According to rVV10, a two-dimensional (2D) nanosheet of CdTeMoO$_6$ (P-42$_1$m) (number of layers: 2) has an ionization energy of 8.14 eV.

According to GGA-PBE, a (110) slab of InScN$_2$ (~9 Å thick ({100} of the parent cubic lattice)) has an ionization energy of 3.77 eV.

According to RPBE+D3, the Al$_3$P$_2$As (11-20) surface (P3m1) (5.9 Å thick film) has an ionization energy of 5.41 eV.

According to HSE03, the (100) surface of Li3AgCl3Br (I4mm) (12.9 Å film) has an ionization energy of 6.63 eV.

At the HSE level, the CeSrO$_3$ (11-20) surface (P3m1) (5.8 Å thick film) shows an ionization energy of 5.10 eV.

At the r²SCAN level, the (110) surface of chalcopyrite CuInS2 (I-42d) (3.9 Å film) shows an ionization energy of 5.57 eV. In the lab, CuInS2 (I-42d) shows an ionisation energy of 5.05 eV.

At the GGA-PBE level, the (110) surface of CaMgGe (F-43m) (9.6 Å film) shows an ionization energy of 3.62 eV.

At the PBE+D4 level, the (100) surface of Ca4P2O (I4/mmm) (11.1 Å film) shows an ionization energy of 2.88 eV.

According to r²SCAN, the Sn$_5$SeTe$_4$ (11-20) surface (R-3m) (8.8 Å thick film) has an ionization energy of 4.55 eV.

At the GGA-PBE level, the (11-20) surface of MgCd2ZnS4 (P3m1) (10.0 Å film) shows an ionization energy of 6.00 eV.

According to GGA-PBE, the (010) surface of Y2Sc3N5 (Immm) (7.0 Å film) has an ionization energy of 3.32 eV.

According to GGA-PBE, the (010) surface of FeSbS (P21/c) (11.7 Å film) (remark: doubtful) has an ionization energy of 4.76 eV.

According to r²SCAN, a two-dimensional (2D) nanosheet of As$_2$S$_3$ has an ionization energy of 6.24 eV.

According to HSE06@PBE, the LiP$_5$ (100) surface (Pna2$_1$) (15.7 Å thick film) has an ionization energy of 4.90 eV.

At the GGA-PBEsol level, the (010) surface of SnGeO4 (Cmmm) (9.8 Å film) shows an ionization energy of 7.19 eV.

According to HSE06@PBE, the (100) surface of In3P2As (I-4m2) (8.4 Å film) has an ionization energy of 5.44 eV.

At the GGA-PBE level, a two-dimensional (2D) nanosheet of Pt$_2$SeS$_3$ (remark: doubtful) shows an ionization energy of 6.27 eV.

At the LDA level, the PdCdO$_2$ (110) surface (Pmna) (7.0 Å thick film) shows an ionization energy of 5.61 eV.

According to PBE+D3(BJ), a two-dimensional (2D) nanosheet of InS (R3m) (number of layers: 2) has an ionization energy of 6.12 eV.

According to PBE+D4, the B1 AlN (110) surface (10.1 Å thick film) has an ionization energy of 4.67 eV. When AlN (P63mc) is measured, the ionisation energy is 9.5 eV (air-exposed epitaxial film, unchanged after sputter and anneal, synchrotron ARUPS).

According to HSE06@PBE, the (110) surface plane of cubic diamond (C) (slab thickness 6.3 Å, H-passivated) has an ionization energy of 3.89 eV.

According to GGA-PBE, the AlGaPSb (11-20) surface (P3m1) (6.1 Å thick film) has an ionization energy of 5.15 eV.

According to PW91, the delafossite RhCuO$_2$ (11-20) surface (R-3m) (6.1 Å thick film) has an ionization energy of 4.38 eV.

According to GGA-PBE, the Ca$_2$NCl (11-20) surface (P-3m1) (7.2 Å thick film) has an ionization energy of 2.62 eV.